{"formula": "Sc2NbMn5B2", "sg": "P4/mbm", "xc": "r2SCAN", "per-atom electron population of the occupied Sc(3d) states": 1.9, "centroid of the occupied Sc 3d PDOS (EF = 0) [eV]": -1.94, "per-atom electron population of the occupied Nb(4d) states": 4.4, "centroid of the occupied Nb 4d PDOS (EF = 0) [eV]": -2.25, "per-atom electron population of the occupied Mn(3d) states": 5.7, "centroid of the occupied Mn 3d PDOS (EF = 0) [eV]": -2.39}
{"formula": "Ni₁₄La₃Ca", "sg": "R3m", "xc": "r2SCAN", "per-atom electron population of the occupied La(5d) states": 2.6, "centroid of the occupied La 5d PDOS (EF = 0) [eV]": -2.82, "per-atom electron population of the occupied La(4f) states": 0.3, "centroid of the occupied La 4f PDOS (EF = 0) [eV]": -1.84, "per-atom electron population of the occupied Ni(3d) states": 8.9, "centroid of the occupied Ni 3d PDOS (EF = 0) [eV]": -1.85}
{"formula": "Ga₂Y₄O₉", "sg": "Pbcn", "xc": "r2SCAN", "per-atom electron population of the occupied Y(4d) states": 1.1, "Y 4d-band center vs. VBM (occupied states) [eV]": -2.04, "per-atom electron population of the occupied Ga(4s) states": 0.5, "Ga 4s-band center vs. VBM (occupied states) [eV]": -5.31, "per-atom electron population of the occupied Ga(4p) states": 0.8, "Ga 4p-band center vs. VBM (occupied states) [eV]": -3.17}
{"formula": "C6O10N10F2", "sg": "P21/c", "xc": "r2SCAN+rVV10", "per-atom electron population of the occupied F(2p) states": 5.2, "F 2p-band center vs. VBM (occupied states) [eV]": -5.75}
{"formula": "C6H6N2O2", "sg": "P21/c", "xc": "r2SCAN+rVV10", "per-atom electron population of the occupied C(2p) states": 2.5, "C 2p-band center vs. VBM (occupied states) [eV]": -5.43, "per-atom electron population of the occupied H(1s) states": 0.6, "H 1s-band center vs. VBM (occupied states) [eV]": -6.89, "per-atom electron population of the occupied O(2p) states": 4.7, "O 2p-band center vs. VBM (occupied states) [eV]": -2.86}
{"formula": "LaRh2Zn2", "sg": "I4/mmm", "xc": "r2SCAN", "per-atom electron population of the occupied Zn(3d) states": 10, "centroid of the occupied Zn 3d PDOS (EF = 0) [eV]": -7.18}
{"formula": "In₃AgPt₄Sr₂", "sg": "P4̄m2", "xc": "r2SCAN", "per-atom electron population of the occupied Pt(5d) states": 9.2, "centroid of the occupied Pt 5d PDOS (EF = 0) [eV]": -2.97, "per-atom electron population of the occupied Ag(4d) states": 9.8, "centroid of the occupied Ag 4d PDOS (EF = 0) [eV]": -4.78, "per-atom electron population of the occupied In(5s) states": 1.4, "centroid of the occupied In 5s PDOS (EF = 0) [eV]": -5.86}
{"formula": "Ti₄Y₂O₁₁", "sg": "C2/c", "xc": "r2SCAN", "per-atom electron population of the occupied Y(4d) states": 1.1, "Y 4d-band center vs. VBM (occupied states) [eV]": -2.52, "per-atom electron population of the occupied Ti(3d) states": 2.0, "Ti 3d-band center vs. VBM (occupied states) [eV]": -2.80, "per-atom electron population of the occupied O(2p) states": 4.9, "O 2p-band center vs. VBM (occupied states) [eV]": -1.96}
{"formula": "AuMgSb", "sg": "F4̄3m", "xc": "r2SCAN", "per-atom electron population of the occupied Au(5d) states": 9.7, "centroid of the occupied Au 5d PDOS (EF = 0) [eV]": -6.20, "per-atom electron population of the occupied Sb(5s) states": 1.8, "centroid of the occupied Sb 5s PDOS (EF = 0) [eV]": -10.46, "per-atom electron population of the occupied Sb(5p) states": 4.2, "centroid of the occupied Sb 5p PDOS (EF = 0) [eV]": -4.08}
{"formula": "CuAg₄Te₃Se₈", "sg": "C2/m", "xc": "r2SCAN", "per-atom electron population of the occupied Te(5p) states": 3.5, "centroid of the occupied Te 5p PDOS (EF = 0) [eV]": -4.08, "per-atom electron population of the occupied Se(4p) states": 4.5, "centroid of the occupied Se 4p PDOS (EF = 0) [eV]": -3.43}
{"formula": "Mo₇V", "sg": "P4/mmm", "xc": "r2SCAN", "per-atom electron population of the occupied V(3d) states": 3.8, "centroid of the occupied V 3d PDOS (EF = 0) [eV]": -1.92, "per-atom electron population of the occupied Mo(4d) states": 5.2, "centroid of the occupied Mo 4d PDOS (EF = 0) [eV]": -2.81}
{"formula": "samarium sesquitelluride (Sm₂Te₃)", "sg": "Pnma", "xc": "r2SCAN+rVV10", "per-atom electron population of the occupied Sm(5d) states": 2.0, "per-atom electron population of the occupied Te(5s) states": 1.7, "Te 5s-band center vs. VBM (occupied states) [eV]": -10.83, "per-atom electron population of the occupied Te(5p) states": 4.5, "Te 5p-band center vs. VBM (occupied states) [eV]": -2.42}
{"formula": "C10H6N2S3", "sg": "P21", "xc": "r2SCAN+rVV10", "per-atom electron population of the occupied C(2p) states": 2.7, "C 2p-band center vs. VBM (occupied states) [eV]": -5.60, "per-atom electron population of the occupied H(1s) states": 0.7, "H 1s-band center vs. VBM (occupied states) [eV]": -6.86, "per-atom electron population of the occupied N(2p) states": 3.3, "N 2p-band center vs. VBM (occupied states) [eV]": -5.20}
{"formula": "Co₂Ti₂Sc", "sg": "P4/mbm", "xc": "r2SCAN", "per-atom electron population of the occupied Sc(3d) states": 1.9, "centroid of the occupied Sc 3d PDOS (EF = 0) [eV]": -1.76, "per-atom electron population of the occupied Ti(3d) states": 3.0, "centroid of the occupied Ti 3d PDOS (EF = 0) [eV]": -1.79, "per-atom electron population of the occupied Co(3d) states": 7.9, "centroid of the occupied Co 3d PDOS (EF = 0) [eV]": -2.05}
{"formula": "VNi6Cu", "sg": "P-6m2", "xc": "r2SCAN", "per-atom electron population of the occupied V(3d) states": 3.9, "centroid of the occupied V 3d PDOS (EF = 0) [eV]": -2.70, "per-atom electron population of the occupied Ni(3d) states": 8.8, "centroid of the occupied Ni 3d PDOS (EF = 0) [eV]": -2.08, "per-atom electron population of the occupied Cu(3d) states": 9.7, "centroid of the occupied Cu 3d PDOS (EF = 0) [eV]": -2.99}
{"formula": "V₂Cs₃Cl₉", "sg": "P6₃/mmc", "xc": "r2SCAN+U+rVV10", "per-atom electron population of the occupied Cs(5p) states": 6.0, "Cs 5p-band center vs. VBM (occupied states) [eV]": -6.77, "per-atom electron population of the occupied V(3d) states": 3.4, "V 3d-band center vs. VBM (occupied states) [eV]": -1.92, "per-atom electron population of the occupied Cl(3p) states": 5.5, "Cl 3p-band center vs. VBM (occupied states) [eV]": -2.41}
{"formula": "Ti₃GeN₂", "sg": "P6₃/mmc", "xc": "r2SCAN", "per-atom electron population of the occupied Ti(3d) states": 2.7, "centroid of the occupied Ti 3d PDOS (EF = 0) [eV]": -3.21, "per-atom electron population of the occupied Ge(4s) states": 1.4, "centroid of the occupied Ge 4s PDOS (EF = 0) [eV]": -9.18, "per-atom electron population of the occupied Ge(4p) states": 2.9, "centroid of the occupied Ge 4p PDOS (EF = 0) [eV]": -3.80}
{"formula": "Mg₂Cs₃Br₅Cl₂", "sg": "I4/mmm", "xc": "r2SCAN+rVV10", "per-atom electron population of the occupied Cs(5p) states": 6.0, "Cs 5p-band center vs. VBM (occupied states) [eV]": -6.55, "per-atom electron population of the occupied Br(4p) states": 5.8, "Br 4p-band center vs. VBM (occupied states) [eV]": -1.28, "per-atom electron population of the occupied Cl(3p) states": 5.8, "Cl 3p-band center vs. VBM (occupied states) [eV]": -1.55}
{"formula": "HfPdAg", "sg": "I4mm", "xc": "r2SCAN", "per-atom electron population of the occupied Hf(5d) states": 3.0, "centroid of the occupied Hf 5d PDOS (EF = 0) [eV]": -2.77, "per-atom electron population of the occupied Pd(4d) states": 9.2, "centroid of the occupied Pd 4d PDOS (EF = 0) [eV]": -3.57, "per-atom electron population of the occupied Ag(4d) states": 9.7, "centroid of the occupied Ag 4d PDOS (EF = 0) [eV]": -5.65}
{"formula": "ZrLaSb₂", "sg": "R3̄m", "xc": "r2SCAN+rVV10", "per-atom electron population of the occupied La(5d) states": 2.2, "per-atom electron population of the occupied La(4f) states": 0.2, "centroid of the occupied La 4f PDOS (EF = 0) [eV]": -1.68, "per-atom electron population of the occupied Zr(4d) states": 3.0, "centroid of the occupied Zr 4d PDOS (EF = 0) [eV]": -2.59, "per-atom electron population of the occupied Sb(5s) states": 1.5}
{"formula": "SnZnMg₁₄", "sg": "Amm2", "xc": "r2SCAN", "per-atom electron population of the occupied Zn(3d) states": 10, "centroid of the occupied Zn 3d PDOS (EF = 0) [eV]": -7.43, "per-atom electron population of the occupied Sn(5s) states": 1.9, "centroid of the occupied Sn 5s PDOS (EF = 0) [eV]": -7.54, "per-atom electron population of the occupied Sn(5p) states": 4.1, "centroid of the occupied Sn 5p PDOS (EF = 0) [eV]": -3.05}
{"formula": "Pd₅ULi₂", "sg": "I4/mmm", "xc": "r2SCAN", "per-atom electron population of the occupied U(6d) states": 2.8, "centroid of the occupied U 6d PDOS (EF = 0) [eV]": -3.71, "per-atom electron population of the occupied U(5f) states": 2.9, "centroid of the occupied U 5f PDOS (EF = 0) [eV]": -1.39, "per-atom electron population of the occupied Pd(4d) states": 9.3, "centroid of the occupied Pd 4d PDOS (EF = 0) [eV]": -3.40}
{"formula": "ZnAu₂La₈", "sg": "C2/m", "xc": "r2SCAN", "per-atom electron population of the occupied Zn(3d) states": 9.9, "centroid of the occupied Zn 3d PDOS (EF = 0) [eV]": -7.17}
{"formula": "β-Al₉Mn₃Si", "xc": "r2SCAN", "per-atom electron population of the occupied Mn(3d) states": 6.1, "centroid of the occupied Mn 3d PDOS (EF = 0) [eV]": -2.15, "per-atom electron population of the occupied Al(3p) states": 2.2, "centroid of the occupied Al 3p PDOS (EF = 0) [eV]": -4.34, "per-atom electron population of the occupied Si(3p) states": 2.9, "centroid of the occupied Si 3p PDOS (EF = 0) [eV]": -4.93}
{"formula": "BiRh₃Te", "sg": "Pmc2₁", "xc": "r2SCAN", "per-atom electron population of the occupied Te(5s) states": 1.7, "centroid of the occupied Te 5s PDOS (EF = 0) [eV]": -12.58, "per-atom electron population of the occupied Te(5p) states": 3.9, "centroid of the occupied Te 5p PDOS (EF = 0) [eV]": -4.59}
{"formula": "rubidium hexafluorocobaltate(III) (Rb₃CoF₆)", "sg": "P1̄", "xc": "r2SCAN+U", "per-atom electron population of the occupied Rb(4p) states": 6.0, "Rb 4p-band center vs. VBM (occupied states) [eV]": -7.78, "per-atom electron population of the occupied Co(3d) states": 6.6, "Co 3d-band center vs. VBM (occupied states) [eV]": -4.14, "per-atom electron population of the occupied F(2p) states": 5.8, "F 2p-band center vs. VBM (occupied states) [eV]": -1.76}
{"formula": "AlZnGd₃S₇", "sg": "P6₃", "xc": "r2SCAN", "per-atom electron population of the occupied Gd(5d) states": 1.7, "per-atom electron population of the occupied Gd(4f) states": 7.1, "Gd 4f-band center vs. VBM (occupied states) [eV]": -4.43, "per-atom electron population of the occupied Zn(3d) states": 10, "Zn 3d-band center vs. VBM (occupied states) [eV]": -6.64, "per-atom electron population of the occupied Al(3p) states": 1.6}
{"formula": "Zn₂Ag₃F₈", "sg": "C2/m", "xc": "r2SCAN", "per-atom electron population of the occupied Ag(4d) states": 9.7, "Ag 4d-band center vs. VBM (occupied states) [eV]": -2.10, "per-atom electron population of the occupied Zn(3d) states": 10, "Zn 3d-band center vs. VBM (occupied states) [eV]": -4.24, "per-atom electron population of the occupied F(2p) states": 5.7, "F 2p-band center vs. VBM (occupied states) [eV]": -3.85}
{"formula": "NiSrSb", "sg": "P6̄m2", "xc": "r2SCAN+rVV10", "per-atom electron population of the occupied Ni(3d) states": 9.0, "centroid of the occupied Ni 3d PDOS (EF = 0) [eV]": -1.26, "per-atom electron population of the occupied Sb(5s) states": 1.7, "centroid of the occupied Sb 5s PDOS (EF = 0) [eV]": -9.43, "per-atom electron population of the occupied Sb(5p) states": 4.3, "centroid of the occupied Sb 5p PDOS (EF = 0) [eV]": -2.64}
{"formula": "Ru₂NbMg", "sg": "P4/mmm", "xc": "r2SCAN", "per-atom electron population of the occupied Nb(4d) states": 4.0, "centroid of the occupied Nb 4d PDOS (EF = 0) [eV]": -2.97, "per-atom electron population of the occupied Ru(4d) states": 7.6, "centroid of the occupied Ru 4d PDOS (EF = 0) [eV]": -2.13}
{"formula": "Tm6UO12", "sg": "R-3", "xc": "r2SCAN", "per-atom electron population of the occupied Tm(5d) states": 1.2, "Tm 5d-band center vs. VBM (occupied states) [eV]": -2.29, "per-atom electron population of the occupied U(6d) states": 1.7, "U 6d-band center vs. VBM (occupied states) [eV]": -3.51, "per-atom electron population of the occupied U(5f) states": 2.4, "U 5f-band center vs. VBM (occupied states) [eV]": -1.97}
{"formula": "NbInSr₂O₆", "sg": "C2/m", "xc": "r2SCAN", "per-atom electron population of the occupied O(2p) states": 5.1, "O 2p-band center vs. VBM (occupied states) [eV]": -1.66}